First-principles data

Ag (C2/m), substitutional Pt dopant, 6.25% Pt doping
functional: PBE
average DOS within approximately ±0.4 eV of the Fermi level: 0.284 states/eV per atom

CoFe (R-3m), neutral Fe antisite on the Co site, 32-atom simulation cell
functional: r2SCAN
average DOS within approximately ±0.4 eV of the Fermi level: 0.768 states/eV per atom
DOS spin polarization near E_F: -67.64 %
total magnetization of the cell: 74.35 μ_B
largest atomic spin magnetic moment: 2.922 μ_B

NiAs-type CrTe(11-20), 10.1 Å thick layer
functional: LDA
average DOS within approximately ±0.4 eV of the Fermi level: 0.731 states/eV per atom
DOS spin polarization near E_F: 19.89 %
largest atomic spin magnetic moment: 3.350 μ_B

Ti₆Pt₇Al₁₆ (Fm-3m), Sn replacing Al (12-fold site), 1 out of 16
functional: PBE
average DOS within approximately ±0.4 eV of the Fermi level: 0.385 states/eV per atom

LiAg3 (P63/mmc), under +3% of biaxial strain in the (0001) plane
functional: revPBE+D3(BJ)
average DOS within approximately ±0.4 eV of the Fermi level: 0.287 states/eV per atom

TaNbCN (P3m1), (0001) biaxial strain, ε_∥ = -0.5%
functional: PBE+rVV10L
average DOS within approximately ±0.4 eV of the Fermi level: 0.386 states/eV per atom

W₂Ta₃ (Fmmm)
functional: r2SCAN+D3(BJ)-ATM
average DOS within approximately ±0.4 eV of the Fermi level: 0.844 states/eV per atom

cubic LaH₂, neutral H vacancy, 48-atom simulation cell
functional: r2SCAN
average DOS within approximately ±0.4 eV of the Fermi level: 0.335 states/eV per atom

FeCoNi (P3m1)
functional: PBE
average DOS within approximately ±0.4 eV of the Fermi level: 1.209 states/eV per atom
DOS spin polarization near E_F: -50.54 %
largest atomic spin magnetic moment: 2.406 μ_B

ZrP2 (Pnma), V substituting for Zr, 1 in 8
functional: PBE
average DOS within approximately ±0.4 eV of the Fermi level: 0.290 states/eV per atom

Nb₃CN₂ (Amm2)
functional: r2SCAN
average DOS within approximately ±0.4 eV of the Fermi level: 0.400 states/eV per atom

Ti₃CrN₄ (P4/mmm)
functional: r2SCAN
average DOS within approximately ±0.4 eV of the Fermi level: 0.416 states/eV per atom
largest atomic spin magnetic moment: 2.673 μ_B

CsTiI₂Cl (P4/mmm)
functional: PBEsol
average DOS within approximately ±0.4 eV of the Fermi level: 0.608 states/eV per atom
DOS spin polarization near E_F: 97.74 %
largest atomic spin magnetic moment: 1.355 μ_B

ZrNb₃C₄ (R-3m)
functional: WC
average DOS within approximately ±0.4 eV of the Fermi level: 0.341 states/eV per atom

ZrTaTe₄ (P-3m1), Sb replacing Ta, 1 out of 4
functional: rev-vdW-DF2
average DOS within approximately ±0.4 eV of the Fermi level: 0.399 states/eV per atom

Na₃W₅ (R32)
functional: PBE
average DOS within approximately ±0.4 eV of the Fermi level: 0.904 states/eV per atom

TaWC (P3m1)
functional: PBE
average DOS within approximately ±0.4 eV of the Fermi level: 0.350 states/eV per atom

ordered Ti₀.₅Hf₀.₅Se₂ (P-3m1), Bi replacing Hf, 1 out of 4
functional: rev-vdW-DF2
average DOS within approximately ±0.4 eV of the Fermi level: 0.406 states/eV per atom

SnSi₂Ge₃ (P3m1), neutral Ge antisite on the Sn site, 24-atom simulation cell
functional: LAK
average DOS within approximately ±0.4 eV of the Fermi level: 0.021 states/eV per atom

Mn₆ZnGaN₂ (Fm-3m)
functional: r2SCAN+rVV10
average DOS within approximately ±0.4 eV of the Fermi level: 0.747 states/eV per atom
DOS spin polarization near E_F: -21.24 %
largest atomic spin magnetic moment: 2.850 μ_B

La3Al11 (C2/m), Sn substituting for Al (12-fold site), 1 in 22
functional: PBEsol
average DOS within approximately ±0.4 eV of the Fermi level: 0.409 states/eV per atom

MnS₂ (Pa-3)
functional: WC
average DOS within approximately ±0.4 eV of the Fermi level: 0.620 states/eV per atom
DOS spin polarization near E_F: -95.36 %
largest atomic spin magnetic moment: 1.103 μ_B
expt.: MnS2 (pyrite, Pa-3): ordered moment = 5 μB (for Mn)

TaSiC₂ (P3m1), As replacing C (site 3 of 6), 1 out of 18
functional: PBE
average DOS within approximately ±0.4 eV of the Fermi level: 0.325 states/eV per atom

MnNiCo₂Pd₁₂ (I4/mmm)
functional: WC
average DOS within approximately ±0.4 eV of the Fermi level: 1.254 states/eV per atom
DOS spin polarization near E_F: -43.27 %
largest atomic spin magnetic moment: 3.802 μ_B